m-hafnium oxide, substitutional tungsten impurity at the hafnium site, net charge +2 e
functional: PBEsol
W–O distance (4th to 5th nearest O atoms): 2.02 angstrom
radial spring constant between tungsten and the 4th to 5th closest oxygen atoms: 6.4 eV/Å²
6th shortest W–O interatomic distance: 2.12 angstrom
spring constant along the line from tungsten to the 6th closest oxygen atom: 2.4 eV/Å²
7th shortest W–O interatomic distance: 2.16 angstrom
spring constant along the line from tungsten to the 7th closest oxygen atom: -1.2 eV/Å²

ZnInGaO4 (indium gallium zinc oxide) [R3m, no. 160], substitutional tungsten impurity at the gallium site, ordered host, defect in charge state +3
functional: HSE06
remark: its small supercell probably lowers the symmetry
W–O interatomic distance (3 closest O neighbours): 1.82 angstrom
radial force constant kr between W and each of its 3 nearest O neighbours: 27.1 eV/Å²
W–O distance (4th to 5th nearest O atoms): 1.91 angstrom
radial spring constant between tungsten and the 4th to 5th closest oxygen atoms: 12.5 eV/Å²

beta-gallium oxide, substitutional tungsten impurity at the gallium site, q = +3 defect at the Ga(oct) position
functional: HSE06
W–O distance (5th to 6th nearest O atoms): 2.02 angstrom
radial spring constant between tungsten and the 5th to 6th closest oxygen atoms: 4.1 eV/Å²

tetragonal rutile tin dioxide, substitutional tungsten impurity at the tin site, net charge +2 e
functional: PBEsol
W–O interatomic distance (4 closest O neighbours): 1.93 angstrom
radial force constant kr between W and each of its 4 nearest O neighbours: 9.7 eV/Å²
W–O distance (5th to 6th nearest O atoms): 1.96 angstrom
radial spring constant between tungsten and the 5th to 6th closest oxygen atoms: 7.0 eV/Å²